We ran PET-MAD-S 1.6 (machine-learned potential) on As3Ga3InSb (P3m1) and found that its lowest zone-center optical phonon frequency (negative if imaginary) is 41.95 1/cm.

When TaMo5 (Cmmm) (at 10 GPa) is calculated with PET-OMat-S (machine-learned potential), the lowest zone-center optical phonon frequency (negative if imaginary) is 163.4 1/cm.

When Pb2S3Se (Fmm2) is calculated with BEEF-vdW, the Debye characteristic temperature from elastic data is 196.7 K.

When InMn (P4/mmm) is calculated with hybrid DFT (HSE06) (remark: doubtful), the lowest zone-center optical phonon frequency (negative if imaginary) is 119.4 1/cm.

When Ba2O4V (I4/mmm) (+2% biaxial strain in the (100) plane) is calculated with DFT (r2SCAN), the volume is 15.6 Å³/atom.

When AlIn2PdPt2Ti3 (Amm2) is calculated with DFT-PBEsol, the bulk modulus B0 is 142 GPa.

We ran optB86b-vdW on HfMoS3Te (P3m1) and found that its density of states within about 0.2 eV of the Fermi energy is 0.212 states/eV per atom.

When AlRu6Ta2Zn3 (I4mm) is calculated with DFT-PBEsol, the bulk modulus B0 is 232 GPa.

When GaAlNSb (P-4m2) is calculated with vdW-DF3-opt1, the density of states within about 0.2 eV of the Fermi energy is 0.343 states/eV per atom.

We ran PET-OMAD-S (machine-learned potential) on NbIr3 (Pm-3m) (at 2 GPa) (remark: without LO-TO splitting) and found that its maximum zone-center phonon frequency (no LO-TO splitting) is 169 1/cm.

When GdSc4 (I4/mmm) is calculated with PBEsol+U, the density of states within about 0.4 eV of the Fermi energy is 1.664 states/eV per atom and the largest on-site spin moment is 7.033 μ_B.

When HfP2V3 (I4mm) is calculated with hybrid DFT (HSE06), the volume is 13.8 Å³/atom.